First-principles data

Within ωB97M(2)//PBE0-D3(BJ), the gas-phase reaction Hf(MeCp)2Me(OMe) + NH3 → Hf(MeCp)Me(NH2)(OMe) + MeCpH (remark: not checked against measurements; the barrier from the reactants' complex may be much higher) is found to have an activation enthalpy at 298 K (one step, from separated reactants) of 145.2 kJ/mol. Within scalar-relativistic ωB97M-V, the Be–Sb pair (neutral atoms, isolated) (lowest-lying state found, measured from the free-atom dissociation limit) (remark: not checked against measurements) is found to have an interaction energy (1.5 Å apart) of 6.303 eV, an interaction energy (1.6 Å apart) of 3.736 eV, an interaction energy (1.8 Å apart) of 0.788 eV, an interaction energy (2 Å apart) of -0.367 eV and an interaction energy (2.2 Å apart) of -0.677 eV.